formula; symmetry; case; functional; magnetic moment per atom [Bohr magnetons per atom]
Ni6PtFe; Pmm2, #25; +0.5% biaxial strain in the (001) plane; DFT (LDA); 0.85